{"formula": "loss of C2H4 from GeH2(C2H4) to give GeH2 in the gas phase", "xc": "B2GP-PLYP-D3(BJ)//ωB97X-D3(BJ)", "remark": "not checked against measurements", "bond strength (BDE, 0 K) [eV]": 0.78}
{"formula": "amorphous InGaZnO_x (In/Ga/Zn molar ratio 1/3/6)", "case": "O atom (of those within 4 Å) whose 1s level changes most at an O vacancy (charge 0)", "xc": "r²SCAN", "remark": "such values missed their lab check; a learned potential made the glass; some sites may ionize in a larger cell; some sites include a lasting rearrangement of the glass", "mean magnitude of the ¹⁷O quadrupolar coupling constant C_Q over 17 sites [MHz]": 3.96, "min abs(C_Q) of ¹⁷O over 17 sites [MHz]": 1.81, "largest absolute ¹⁷O NQCC (C_Q) of 17 oxygen sites [MHz]": 5.76, "variability (1 SD) in the magnitude of the ¹⁷O QCC (C_Q) across 17 sites [MHz]": 1.21, "¹⁷O NMR quadrupolar coupling magnitude abs(C_Q), averaged over the 3 sites with 2 O–Ga and 1 O–Zn bonds each [MHz]": 5.07, "¹⁷O NMR quadrupolar coupling magnitude abs(C_Q), averaged over the 6 sites with 1 O–Ga and 3 O–Zn bonds each [MHz]": 3.42}
{"formula": "Mg/Si co-substituted wurtzite AlN with cation-site fractions of 4.17% Mg and 4.17% Si", "case": "σ = 0, single SQS configuration, Al44Mg2Si2N48", "xc": "LDA", "remark": "not checked against measurements", "a-axis lattice constant [angstrom]": 3.091, "c-axis length [angstrom]": 4.949}
{"formula": "OH-covered amorphous SiO2 (4.1 nm⁻²)", "case": "etch step (*O)3SiF + HF(g) + H2O(g) → (*O)2SiF2 + *OH + H2O(g) (HF breaking the Si-O back bond, with H2O as the proton's relay), four-coordinate silicon site, initial bond distances 1.58 Å to fluorine and 1.60, 1.61 and 1.63 Å to oxygen, 1.45 nm² cell", "xc": "transition-state theory on rev-vdW-DF2//r²SCAN+rVV10", "remark": "r2SCAN+rVV10 missed its lab check on barriers; one patch of a glass that a learned potential made; one site of one small amorphous model; the reference surface relaxed to a lower form; the surface is metastable, as it has a lower form", "log10 of the surface reaction rate constant in s⁻¹ at 25 °C, from the adsorbed state": -1.8, "log10 of the surface reaction rate constant in s⁻¹ at 250 °C, from the adsorbed state": 3.7, "log10 of the surface reaction rate constant in s⁻¹ at 600 °C, from the adsorbed state": 6.6}
{"formula": "hexagonal ZnO (P63mc) with F substituting for 2.78% of the O atoms (1.2×10²¹ cm⁻³)", "case": "periodic neutral impurities, r2SCAN lattice of the undoped host, spin-orbit coupling neglected", "xc": "HSE06 on r²SCAN geometries", "remark": "not checked against measurements", "doped-to-undoped band velocity ratio at the Fermi surface, corrected for supercell band folding": 1.01, "unfolded spectral weight at the Fermi wave vector k_F [%]": 99, "F character of the band at the Fermi surface [%]": 0.9, "projection of the pristine host band onto the atom the dopant replaces, at the Fermi surface [%]": 1.5}
{"formula": "amorphous Al2O3 surface with 7.2 OH groups per nm² after chemisorption of Mo(C6H6)2 as Mo(C6H6)* with elimination of C6H6", "case": "reaction Mo(C6H6)* + H2 → MoH(C6H6·H)*, at a gas pressure of 10 Pa, in a 1.11 nm² simulation cell", "xc": "transition-state theory on r²SCAN+rVV10", "remark": "not checked against measurements; a lower path may exist; one patch of a glass that a learned potential made; the precursor's own reaction is doubtful; the slab has a lower form; with estimated vibrations", "log10 of the pre-exponential factor for the reaction from the adsorbed state in s⁻¹ at 250 °C": 13.4, "lg(k/s⁻¹) for the reaction starting from the adsorbed state, 250 °C": 2.8}
{"formula": "Cl abstraction from adsorbed cyclo[C(CH2CH3)(SiCl2)CHCHCHCH] giving adsorbed cyclo[C(CH2CH3)(SiCl)CHCHCHCH] and adsorbed Cl on Ni-terminated δ-Ni2Si(100) (b < a < c setting)", "xc": "harmonic transition-state theory on optB88-vdW//rev-vdW-DF2", "remark": "the same calculation in rev-vdW-DF2 missed its lab check on barriers", "log10 k_fwd (s⁻¹) at 200 °C": 9.8, "log10 k_fwd (s⁻¹) at 300 °C": 10.3, "log10 k_fwd (s⁻¹) at 400 °C": 10.7, "log10 k_b (s⁻¹ per site, unit coverages) at 300 °C": 10.3}
{"formula": "amorphous In-Ga-Zn oxide (In:Ga:Zn = 5:1:6)", "case": "O atom (bonded to 1 In and 3 Zn; 3.68 Å from the defect) at an O vacancy (charge +2; the missing O was bonded to 3 In; nearest metals In at 2.3 Å, In at 2.5 Å, In at 3.0 Å, In at 3.2 Å and In at 3.3 Å)", "xc": "r²SCAN", "remark": "such values missed their lab check; a learned potential made the glass; includes a lasting rearrangement of the glass", "¹⁷O quadrupolar coupling constant C_Q [MHz]": -1.47, "EFG asymmetry parameter η": 0.46}
{"formula": "t-phase ZrO2 (P42/nmc) with 6.25% Ga (cation-site basis) and 1.56% compensating O vacancies (O-site basis)", "case": "on a (111) polar-phase template at -3% epitaxial strain, in its own energetically favored orientation, one Zr30Ga2O63 quasirandom configuration", "xc": "r²SCAN", "remark": "not checked against measurements; the tetragonal cell is distorted, and is tetragonal only on average", "computed band-gap energy (counting any defect levels) [eV]": 4.22}
{"formula": "interstitial F in amorphous In-Ga-Zn oxide (In:Ga:Zn = 1:2:1)", "case": "at a site where it rests at charge -1 as a fluoride ion, with F bonded to Ga at 1.81 Å, Fermi level at the conduction band minimum, against ½F2", "xc": "HSE06", "remark": "a learned potential made the glass; not checked against measurements; one site in one model", "E_form, charge state -1 [eV]": -3.32}
{"formula": "wurtzite zinc oxide", "case": "interstitial fluorine atom, q = -1, without phonon-carrier scattering, orientational average", "xc": "r²SCAN + T-matrix and Boltzmann transport", "remark": "this method missed its lab check on dopants that give free carriers; the defect's scattering is probably a little low", "n_defect for a 10% reduction in κ_L at room temperature [cm^-3]": 3.3e+19, "n_defect for a 50% reduction in κ_L at room temperature [cm^-3]": 4.2e+20}
{"formula": "reactant-side complex (gas-phase ligand exchange, RhCl3 + AlI3 → RhCl2I + AlClI2)", "case": "singlet spin state", "xc": "ωB97M-V//ωB97X-D3(BJ)", "remark": "not checked against measurements; a ground state's spin is unsure", "enthalpy relative to the separated reactants at 298 K [kJ mol⁻¹]": -39.4}